DFT results

r2SCAN meta-GGA predicts that Zr3Ni8Cu (space group R3m) has a mean Bader basin volume V_Bader of Zr of 13.3 Å3, a mean Bader basin volume V_Bader of Ni of 12.9 Å3 and a mean Bader basin volume V_Bader of Cu of 13.6 Å3.

r²SCAN+rVV10 gives Ca1 S5 Sn2 (space group P-1) a mean Bader basin volume V_Bader of Ca of 14.3 Å3, a mean Bader basin volume V_Bader of Sn of 16.7 Å3 and a mean Bader basin volume V_Bader of S of 29.1 Å3.

r2SCAN meta-GGA gives C4 Hg1 Mn1 N4 Se4 (space group I-4) a mean Bader basin volume V_Bader of Hg of 25.7 Å3, a mean Bader basin volume V_Bader of Mn of 13.1 Å3, a mean Bader basin volume V_Bader of C of 12.1 Å3, a mean Bader basin volume V_Bader of N of 21.7 Å3 and a mean Bader basin volume V_Bader of Se of 34.8 Å3.

r²SCAN+rVV10 predicts that C5H4O2 (space group Pna2_1) has a mean Bader basin volume V_Bader of C of 9.8 Å3, a mean Bader basin volume V_Bader of H of 5.8 Å3 and a mean Bader basin volume V_Bader of O of 16.0 Å3.

r2SCAN meta-GGA predicts that Ni6 Zn1 Zr2 (space group P-3m1) has a mean Bader basin volume V_Bader of Zr of 13.5 Å3, a mean Bader basin volume V_Bader of Ni of 13.3 Å3 and a mean Bader basin volume V_Bader of Zn of 12.5 Å3.

r2SCAN meta-GGA predicts that Rh2 Sr2 Zn15 (space group R-3m) has a mean Bader basin volume V_Bader of Sr of 18.2 Å3, a mean Bader basin volume V_Bader of Rh of 18.7 Å3 and a mean Bader basin volume V_Bader of Zn of 15.7 Å3.

r²SCAN+rVV10 gives C16H18OS (space group P-1) a mean Bader basin volume V_Bader of C of 10.6 Å3, a mean Bader basin volume V_Bader of H of 6.6 Å3, a mean Bader basin volume V_Bader of O of 18.9 Å3 and a mean Bader basin volume V_Bader of S of 15.8 Å3.

r2SCAN meta-GGA predicts that Pd4 Pt1 Zn5 (space group P4/mmm) has a mean Bader basin volume V_Bader of Pd of 16.6 Å3, a mean Bader basin volume V_Bader of Pt of 18.4 Å3 and a mean Bader basin volume V_Bader of Zn of 11.0 Å3.

r²SCAN+U predicts that Fe1 O6 Sn1 Sr2 (space group P4/mmm) has a mean Bader basin volume V_Bader of Sr of 16.0 Å3, a mean Bader basin volume V_Bader of Fe of 6.8 Å3, a mean Bader basin volume V_Bader of Sn of 8.9 Å3 and a mean Bader basin volume V_Bader of O of 12.8 Å3.

r2SCAN meta-GGA gives Ir4 Y5 Zn1 (space group P4/mmm) a mean Bader basin volume V_Bader of Y of 14.3 Å3, a mean Bader basin volume V_Bader of Ir of 27.0 Å3 and a mean Bader basin volume V_Bader of Zn of 24.8 Å3.

r²SCAN+rVV10 predicts that K3 Se3 Zr1 (space group C2/m) has a mean Bader basin volume V_Bader of K of 23.7 Å3, a mean Bader basin volume V_Bader of Zr of 18.6 Å3 and a mean Bader basin volume V_Bader of Se of 48.1 Å3.

r²SCAN+rVV10 predicts that Ba1 Ca1 Cl6 Hg1 (space group P-31c) has a mean Bader basin volume V_Bader of Ba of 28.3 Å3, a mean Bader basin volume V_Bader of Ca of 13.0 Å3, a mean Bader basin volume V_Bader of Hg of 19.6 Å3 and a mean Bader basin volume V_Bader of Cl of 34.7 Å3.

r2SCAN meta-GGA predicts that Zr2IrGe2 (space group P4/mbm) has a mean Bader basin volume V_Bader of Zr of 14.8 Å3, a mean Bader basin volume V_Bader of Ir of 23.6 Å3 and a mean Bader basin volume V_Bader of Ge of 17.2 Å3.

r2SCAN meta-GGA predicts that Ca1 O2 (space group Pna2_1) has a mean Bader basin volume V_Bader of Ca of 11.4 Å3 and a mean Bader basin volume V_Bader of O of 12.9 Å3.

r2SCAN meta-GGA predicts that Cd1 O24 P6 Sn4 (space group R-3) has a mean Bader basin volume V_Bader of Cd of 16.4 Å3, a mean Bader basin volume V_Bader of Sn of 9.4 Å3, a mean Bader basin volume V_Bader of P of 2.7 Å3 and a mean Bader basin volume V_Bader of O of 15.8 Å3.

r²SCAN+U predicts that CrIrO4 (space group I41md) has a mean Bader basin volume V_Bader of Cr of 7.3 Å3, a mean Bader basin volume V_Bader of Ir of 11.4 Å3 and a mean Bader basin volume V_Bader of O of 10.6 Å3.

r²SCAN+rVV10 gives Co2TaSe3 (space group P21/m) a mean Bader basin volume V_Bader of Co of 12.0 Å3, a mean Bader basin volume V_Bader of Ta of 13.4 Å3 and a mean Bader basin volume V_Bader of Se of 26.9 Å3.

r2SCAN meta-GGA predicts that Sc2MgAl (space group P4/mmm) has a mean Bader basin volume V_Bader of Sc of 14.7 Å3, a mean Bader basin volume V_Bader of Mg of 10.1 Å3 and a mean Bader basin volume V_Bader of Al of 38.4 Å3.

r²SCAN+rVV10 predicts that C8H24As6BiN2RbS12 (space group R-3) has a mean Bader basin volume V_Bader of Rb of 30.4 Å3, a mean Bader basin volume V_Bader of Bi of 22.2 Å3, a mean Bader basin volume V_Bader of C of 9.4 Å3, a mean Bader basin volume V_Bader of As of 19.7 Å3, a mean Bader basin volume V_Bader of N of 7.3 Å3 and a mean Bader basin volume V_Bader of H of 5.9 Å3.

r²SCAN+rVV10 predicts that Cl6 Mg1 Rb2 Zn1 (space group R-3m) has a mean Bader basin volume V_Bader of Rb of 27.3 Å3, a mean Bader basin volume V_Bader of Mg of 5.3 Å3, a mean Bader basin volume V_Bader of Zn of 10.1 Å3 and a mean Bader basin volume V_Bader of Cl of 29.6 Å3.

r²SCAN+rVV10 gives P2 Sb1 Sn4 (space group R-3m) a mean Bader basin volume V_Bader of Sn of 23.7 Å3, a mean Bader basin volume V_Bader of Sb of 30.4 Å3 and a mean Bader basin volume V_Bader of P of 24.6 Å3.

r²SCAN+rVV10 predicts that C12H25Cl3CuN4 (space group R3) has a mean Bader basin volume V_Bader of N of 8.7 Å3, a mean Bader basin volume V_Bader of H of 5.8 Å3, a mean Bader basin volume V_Bader of Cu of 11.4 Å3, a mean Bader basin volume V_Bader of C of 7.8 Å3 and a mean Bader basin volume V_Bader of Cl of 31.3 Å3.

r2SCAN meta-GGA gives Ni2 Ta1 Zr1 (space group Amm2) a mean Bader basin volume V_Bader of Zr of 13.5 Å3, a mean Bader basin volume V_Bader of Ta of 16.1 Å3 and a mean Bader basin volume V_Bader of Ni of 16.0 Å3.

r²SCAN+rVV10 predicts that As1 Ba2 Ga1 Ge1 (space group Pmmn) has a mean Bader basin volume V_Bader of Ba of 29.1 Å3, a mean Bader basin volume V_Bader of Ga of 22.3 Å3, a mean Bader basin volume V_Bader of Ge of 35.8 Å3 and a mean Bader basin volume V_Bader of As of 39.9 Å3.

r2SCAN meta-GGA predicts that Ge3 La1 (space group P6_3/mmc) has a mean Bader basin volume V_Bader of La of 22.4 Å3 and a mean Bader basin volume V_Bader of Ge of 21.9 Å3.

r2SCAN meta-GGA predicts that Ba2PtZn3Ga4 (space group P-4m2) has a mean Bader basin volume V_Bader of Ba of 25.8 Å3, a mean Bader basin volume V_Bader of Pt of 25.8 Å3, a mean Bader basin volume V_Bader of Zn of 19.3 Å3 and a mean Bader basin volume V_Bader of Ga of 20.7 Å3.

r2SCAN meta-GGA predicts that Fr2 In4 O7 (space group P-31m) has a mean Bader basin volume V_Bader of Fr of 30.3 Å3, a mean Bader basin volume V_Bader of In of 13.3 Å3 and a mean Bader basin volume V_Bader of O of 14.8 Å3.

r2SCAN meta-GGA gives Bi1 Ga1 O5 Sr2 (space group Cmc2_1) a mean Bader basin volume V_Bader of Sr of 16.4 Å3, a mean Bader basin volume V_Bader of Bi of 19.2 Å3, a mean Bader basin volume V_Bader of Ga of 9.1 Å3 and a mean Bader basin volume V_Bader of O of 15.2 Å3.

r²SCAN+rVV10 gives Hg1 Rb1 Te2 Tl1 (space group P2/c) a mean Bader basin volume V_Bader of Rb of 31.3 Å3, a mean Bader basin volume V_Bader of Tl of 32.7 Å3, a mean Bader basin volume V_Bader of Hg of 28.6 Å3 and a mean Bader basin volume V_Bader of Te of 48.8 Å3.

r2SCAN meta-GGA predicts that Cr5 Pt3 (space group Cmmm) has a mean Bader basin volume V_Bader of Cr of 11.0 Å3 and a mean Bader basin volume V_Bader of Pt of 19.8 Å3.

r2SCAN meta-GGA gives Ce1 O3 Rb2 (space group C2/m) a mean Bader basin volume V_Bader of Rb of 24.6 Å3, a mean Bader basin volume V_Bader of Ce of 16.6 Å3 and a mean Bader basin volume V_Bader of O of 16.4 Å3.

r2SCAN meta-GGA predicts that F2 O1 Pd2 (space group P1) has a mean Bader basin volume V_Bader of Pd of 15.7 Å3, a mean Bader basin volume V_Bader of O of 10.8 Å3 and a mean Bader basin volume V_Bader of F of 12.8 Å3.